HfWGaC (P-3m1) by r2SCAN → room-temperature resistivity 42.4 μΩ-cm
Ta2Nb2CN (P3m1, #156) by r2SCAN+SOC → electronic density of states near the Fermi level (within about 0.2 eV) 0.379 states/eV per atom